Computed values

gaseous Si(NMe2)(OH), name: (dimethylamido)(hydroxo)silicon by ωB97X-D3(BJ) => Si-N distance 1.707 Å, Si-O distance 1.673 Å, N-Si-O angle 100 degrees
the transition state of the gas-phase reaction Si(CH3)3(N(CH3)2) + SiH3OH → Si(CH3)3(OSiH3) + HN(CH3)2, singlet path; second reactant: a molecular model of a lone silanol, in its smallest model; surface modeled: silica by ωB97X-D3(BJ) => Si-N distance (breaking bond) 1.89 Å, Si-N Mayer bond order (breaking bond) 0.76, H-O distance (breaking bond) 1.52 Å, H-O Mayer bond order (breaking bond) 0.19, Si-O distance (forming bond) 2.35 Å, Si-O Mayer bond order (forming bond) 0.31
fourth intermediate in the aqueous cleavage of the Si-N bond of Si(NH2)F2-NH2 (a cluster model of silicon nitride) by H3PO4, 3 further explicit waters, etchant at 1 mol/L, associative path; at this point: adduct by B3LYP-D4/C-PCM => Si-N distance (bond to the leaving group) 1.901 Å, Si-O distance (new bond) 1.633 Å, angle between the new bond and the bond to the leaving group 90 degrees
reactant complex of the gas-phase reaction Zr(N(CH3)2)4 + cyclo[OSiH2OSiH2] → Zr(OSiH2OSiH2N(CH3)2)(N(CH3)2)3, singlet; second reactant: a molecular model of a siloxane ring of two Si; surface modeled: silica by ωB97X-D3(BJ) => Si-N distance (bond that the reaction forms) 1.93 Å, Si-N Mayer bond order (bond that the reaction forms) 0.66
first intermediate in the aqueous cleavage of the Si-N bond of Si(NH2)3-N(SiH3)2 (a cluster model of silicon nitride) by HF2⁻ with NH4⁺, 3 further explicit waters, etchant at 1 mol/L, its parts already together, associative path; at this point: adduct by B3LYP-D4/C-PCM => Si-N distance (bond to the leaving group) 1.766 Å, Si-F distance (new bond) 1.728 Å, angle between the new bond and the bond to the leaving group 92 degrees
first transition state in the aqueous cleavage of the Si-N bond of Si(NH2)2F-NHSiH3 (a cluster model of silicon nitride) by F⁻, no further explicit waters, etchant at 1 mol/L, associative path; at this point: Si-F forms by B3LYP-D4/C-PCM => Si-N distance (bond to the leaving group) 1.717 Å, magnitude of the imaginary frequency 107 cm-1, Si-F distance (forming bond) 2.570 Å, angle between the forming bond and the bond to the leaving group 75 degrees
gas-phase reaction MoO2Br2 + cyclo[NHSiH2NHSiH2] → MoO2(NHSiH2NHSiH2Br)Br, second reactant: a molecular model of a silazane ring of two Si; surface modeled: silicon nitride by ωB97X-D3(BJ) (remark: a structure keeps a stray imaginary mode) => Si-N distance (reacting bond in the second reactant) 1.73 Å, Si-N Mayer bond order (reacting bond in the second reactant) 1.05, Hirshfeld charge on the Si at the reaction site in the second reactant 0.42 e
third transition state in the aqueous cleavage of the Si-N bond of Si(OH)3-N(SiH3)2 (a cluster model of silicon nitride) by F⁻, 3 further explicit waters, etchant at 1 mol/L, associative path; at this point: Si-N breaks and H transfer by B3LYP-D4/C-PCM => Si-N distance (bond to the leaving group) 2.307 Å, magnitude of the imaginary frequency 157 cm-1
second intermediate in the aqueous cleavage of the Si-N bond of Si(NH2)F2-NH2 (a cluster model of silicon nitride) by acid hydrolysis with H3O⁺, 3 further explicit waters, etchant at 1 mol/L, associative path; at this point: adduct by B3LYP-D4/C-PCM => Si-N distance (bond to the leaving group) 1.964 Å, Si-O distance (new bond) 1.672 Å, angle between the new bond and the bond to the leaving group 86 degrees
fourth transition state in the aqueous cleavage of the Si-N bond of Si(NH2)3-N(CH3)SiH3 (a cluster model of SiCN) by acid hydrolysis with H3O⁺, 3 further explicit waters, etchant at 1 mol/L, associative path; at this point: Si-O forms and 2 H transfers by B3LYP-D4/C-PCM => Si-N distance (bond to the leaving group) 1.776 Å, magnitude of the imaginary frequency 1023 cm-1, Si-O distance (forming bond) 2.045 Å, angle between the forming bond and the bond to the leaving group 175 degrees
the second intermediate in the aqueous cleavage of the Si-N bond of Si(CH3)2(NH2)-NHSiH3 (a cluster model of SiCN) by HF, 3 further explicit waters, etchant at 1 mol/L, associative path; at this point: adduct by B3LYP-D4/C-PCM => Si-N distance (bond to the leaving group) 1.972 Å, Si-F distance (new bond) 1.669 Å, angle between the new bond and the bond to the leaving group 85 degrees
second transition state in the aqueous cleavage of the Si-N bond of Si(NH2)3-NHSi(NH2)3 (a cluster model of silicon nitride) by acid hydrolysis with H3O⁺, 3 further explicit waters, etchant at 1 mol/L, associative path; at this point: H transfer by B3LYP-D4/C-PCM => Si-N distance (bond to the leaving group) 1.759 Å, magnitude of the imaginary frequency 752 cm-1
fifth intermediate in the aqueous cleavage of the Si-N bond of Si(NH2)3-N(SiH3)2 (a cluster model of silicon nitride) by H3PO4 with H3O⁺, 3 further explicit waters, etchant at 1 mol/L, its parts already together, associative path; at this point: adduct by B3LYP-D4/C-PCM => Si-N distance (bond to the leaving group) 1.984 Å
the fourth transition state in the aqueous cleavage of the Si-N bond of Si(NH2)3-NHSiH3 (a cluster model of silicon nitride) by water (helped by F⁻), 3 further explicit waters, etchant at 1 mol/L, associative path; at this point: Si-N breaks by B3LYP-D4/C-PCM => Si-N distance (bond to the leaving group) 2.409 Å, magnitude of the imaginary frequency 134 cm-1
second TS of H$_3$PO$_4$-promoted hydrolytic Si–N bond scission in aqueous Si(NH$_2$)$_3$-NHSiH$_3$ (a molecular model of silicon nitride), 3 further explicit waters, etchant at 1 mol/L, associative path; at this point: H transfer by B3LYP-D4/C-PCM => Si-N distance (bond to the leaving group) 1.731 Å, magnitude of the imaginary frequency 590 cm-1
intermediate 1 for Si-N cleavage of Si(NH$_2$)(OH)$_2$-N(SiH$_3$)$_2$ (Si3N4 cluster model) by HF in aqueous solution, 3 further explicit waters, etchant at 1 mol/L, associative path; at this point: adduct by B3LYP-D4/C-PCM => Si-N distance (bond to the leaving group) 1.758 Å, Si-F distance (new bond) 1.712 Å, angle between the new bond and the bond to the leaving group 96 degrees